DFT results

tetragonal CuAl<sub>3</sub> (space group P4<sub>2</sub>/n) / r²SCAN / electrons per atom (filled shells, Cu 3d) 9.7 / band centre from the Fermi level (filled shells, Cu 3d) -4.57 eV / electrons per atom (filled shells, Al 3p) 2.2 / band centre from the Fermi level (filled shells, Al 3p) -4.43 eV
monoclinic Ga<sub>4</sub>Sn (space group C2/m) / r²SCAN / electrons per atom (filled shells, Ga 4s) 1.1 / band centre from the Fermi level (filled shells, Ga 4s) -6.30 eV / electrons per atom (filled shells, Ga 4p) 2.0 / band centre from the Fermi level (filled shells, Ga 4p) -3.97 eV / electrons per atom (filled shells, Sn 5s) 1.6 / band centre from the Fermi level (filled shells, Sn 5s) -6.24 eV
BaGaN (space group C2/m) / r²SCAN / electrons per atom (filled shells, Ba 5p) 6.0 / band centre from the Fermi level (filled shells, Ba 5p) -13.84 eV / electrons per atom (filled shells, Ga 4s) 1.2 / band centre from the Fermi level (filled shells, Ga 4s) -6.31 eV / electrons per atom (filled shells, Ga 4p) 2.5 / band centre from the Fermi level (filled shells, Ga 4p) -1.94 eV
Sc4Rh2ZnGa (space group R-3m) / r²SCAN / electrons per atom (filled shells, Ga 4s) 1.3 / band centre from the Fermi level (filled shells, Ga 4s) -6.72 eV / electrons per atom (filled shells, Ga 4p) 2.7 / band centre from the Fermi level (filled shells, Ga 4p) -2.46 eV
hexagonal Ca<sub>3</sub>PtAl<sub>3</sub>Si<sub>2</sub> (space group P-62m) / r²SCAN / electrons per atom (filled shells, Pt 5d) 9.1 / band centre from the Fermi level (filled shells, Pt 5d) -3.39 eV / electrons per atom (filled shells, Al 3p) 2.4 / band centre from the Fermi level (filled shells, Al 3p) -2.99 eV / electrons per atom (filled shells, Si 3p) 3.6 / band centre from the Fermi level (filled shells, Si 3p) -1.92 eV
orthorhombic Sr<sub>2</sub>GaGeTe<sub>5</sub> (space group Cmc2<sub>1</sub>) / r²SCAN+rVV10 / electrons per atom (filled shells, Te 5s) 1.8 / band centre from the Fermi level (filled shells, Te 5s) -10.71 eV / electrons per atom (filled shells, Te 5p) 4.7 / band centre from the Fermi level (filled shells, Te 5p) -2.08 eV
trigonal KCdAcBr<sub>6</sub> (space group P-31c) / r²SCAN+rVV10 / electrons per atom (filled shells, K 3p) 6.0 / band centre from the valence band top (filled shells, K 3p) -11.51 eV / electrons per atom (filled shells, Cd 4d) 10 / band centre from the valence band top (filled shells, Cd 4d) -6.69 eV / electrons per atom (filled shells, Ac 6d) 1.6 / electrons per atom (filled shells, Ac 5f) 0.4
hexagonal FeIrGa (space group P-62m) / r²SCAN / electrons per atom (filled shells, Ga 4p) 2.5 / band centre from the Fermi level (filled shells, Ga 4p) -4.35 eV
orthorhombic Ba<sub>3</sub>AgF<sub>7</sub> (space group Cmcm) / r²SCAN / electrons per atom (filled shells, Ag 4d) 9.9 / band centre from the valence band top (filled shells, Ag 4d) -1.35 eV / electrons per atom (filled shells, Ba 5p) 5.9 / band centre from the valence band top (filled shells, Ba 5p) -10.97 eV / electrons per atom (filled shells, F 2p) 5.8 / band centre from the valence band top (filled shells, F 2p) -3.37 eV
cubic LaIrSi (space group P2<sub>1</sub>3) / r²SCAN / electrons per atom (filled shells, La 5d) 2.0 / band centre from the Fermi level (filled shells, La 5d) -2.47 eV / electrons per atom (filled shells, La 4f) 0.2 / band centre from the Fermi level (filled shells, La 4f) -1.79 eV / electrons per atom (filled shells, Ir 5d) 8.1 / band centre from the Fermi level (filled shells, Ir 5d) -2.92 eV
monoclinic Au<sub>6</sub>Ge<sub>2</sub>Bi (space group C2/m) / r²SCAN / electrons per atom (filled shells, Au 5d) 9.7 / band centre from the Fermi level (filled shells, Au 5d) -4.62 eV / electrons per atom (filled shells, Ge 4s) 1.7 / band centre from the Fermi level (filled shells, Ge 4s) -8.35 eV / electrons per atom (filled shells, Ge 4p) 2.7 / band centre from the Fermi level (filled shells, Ge 4p) -3.94 eV
tetragonal Ti<sub>5</sub>NbPt<sub>2</sub> (space group P-4m2) / r²SCAN / electrons per atom (filled shells, Ti 3d) 2.9 / band centre from the Fermi level (filled shells, Ti 3d) -1.46 eV / electrons per atom (filled shells, Nb 4d) 4.4 / band centre from the Fermi level (filled shells, Nb 4d) -1.96 eV / electrons per atom (filled shells, Pt 5d) 8.8 / band centre from the Fermi level (filled shells, Pt 5d) -4.19 eV